HfTi7N4 in Imm2 was studied in DFT-HSE06, where its density of electronic states g(E) within roughly 0.4 eV on either side of the Fermi level equals 0.348 states/eV per atom.